HSE06@PBE run on GaAl3P3As in Pmm2, As(P)^× defect (site 1 of 3), supercell of 32 atoms finished: calculated E_LUMO − E_HOMO = 2.099 eV
DFT (PBEsol) run on B20 NiSi in P213 finished: density of states N(E) averaged over approximately E_F ± 0.2 eV = 0.333 states/eV per atom
DFT (PBEsol) run on (11-20) MgInAlO4 surface in R3m, 4.9 Å slab finished: ionization potential = 5.65 eV
r2SCAN meta-GGA run on TaW3Si8 in Pmmm, V(W)^× defect (site 1 of 2), supercell of 24 atoms finished: density of states N(E) averaged over approximately E_F ± 0.4 eV = 0.263 states/eV per atom
DFT-LDA run on (010) ZrP2 surface in Pnma, 3.5 Å slab finished: WF = 4.66 eV
r2SCAN meta-GGA run on (11-20) SnSi2Ge3 surface in P3m1, H-capped slab of thickness 6.1 Å (remark: doubtful: it includes the strain energy of another functional's geometry) finished: γ (relative to bulk and molecular H2) = 0.210 J m⁻²
revPBE run on CSi3 in R3m, P(Si) defect (next to 3 C), 1/21 substitution (remark: doubtful: it includes the strain energy of another functional's geometry) finished: substitution energy = 1.07 eV
DFT (PBEsol) run on (100) MgSiO3 surface in C2/m, 10.3 Å slab finished: electron affinity (EA) = 3.34 eV
DFT (PBEsol) run on Nb4C5 in I4/m finished: density of states N(E) averaged over approximately E_F ± 0.4 eV = 0.400 states/eV per atom
DFT (PBE) run on GaAl2As3 in Imm2 (remark: doubtful: it includes the strain energy of another functional's geometry) finished: ΔE_f = -0.44 eV per atom
r2SCAN+D3(BJ)-ATM run on Be3P2 in Ia-3, Al(Be) defect, 1/24 substitution (remark: doubtful) finished: substitution energy = 1.31 eV
DFT-LDA run on Al2InGaTeSe3 in Cm, sheet, 4 layers (remark: doubtful) finished: ionization potential = 5.76 eV